the reaction Ru(Cp)* + O* → Ru(cyclo[CCHCHCHCH])* + OH* on Ru(0001) by rev-vdW-DF2 (remark: this method puts whole depositions too far uphill) -> reaction energy for separately adsorbed reactants and products 0.55 eV
surface step CuI* + H* → Cu* + HI* on the Cu(111) surface by optB88-vdW//rev-vdW-DF2 (remark: this method puts whole depositions too far uphill) -> reaction energy for separately adsorbed reactants and products 1.58 eV
Si(111) whose top-layer Si atoms each carry one Br, etch step (*Si)2SiBr2 → the surface without it + SiBr2(g) (SiBr2 leaving; once the site has reacted with 1 HBr), surface area of 1.15 nm² per cell by RPBE//r2SCAN+rVV10 (remark: not checked against measurements; includes the strain of a crowded layer; other bonds change too) -> energy of reaction to the adsorbed products, desorption energy not included -1.06 eV
the reaction N(CH3)2* + H2O* → HN(CH3)2* + OH* on Mo(321) by rev-vdW-DF2 (remark: not checked against measurements) -> reaction energy for separately adsorbed reactants and products -0.51 eV
bond-breaking step that turns adsorbed PF3 into adsorbed PF2 plus fluorine adatom on Al/Rh-terminated RhAl(110) by optB88-vdW//rev-vdW-DF2 (remark: not checked against measurements) -> reaction energy for separately adsorbed reactants and products -0.23 eV
decomposition of surface-bound cyclo[CH(SiI)CHCHCHCH] to surface cyclopentadienyl and surface SiI on NiSi(111) terminated by both Ni and Si by r2SCAN+rVV10//rev-vdW-DF2 (remark: not checked against measurements) -> reaction energy for separately adsorbed reactants and products -1.05 eV
methylated amorphous SiO2 with 2.8 × 10¹⁴ Si-CH3/cm² and 1.4 × 10¹⁴ OH/cm² (SiOCH model), reaction O-H* + acetone → O-(acetone·H)*, A = 1.45 nm² per cell by rev-vdW-DF2//r2SCAN+rVV10 (remark: not checked against measurements; one patch of a glass that a learned potential made; the slab may have a lower form) -> reaction energy from the separated reactants to the adsorbed products -0.36 eV
dissociation of adsorbed cyclo[C(CH2CH3)(SiI2)CHCHCHCH] into adsorbed EtCp and SiI2 on the Si-terminated IrSi(011) surface (lattice parameters b < a < c) by rev-vdW-DF2 (remark: not checked against measurements) -> reaction energy for separately adsorbed reactants and products 0.13 eV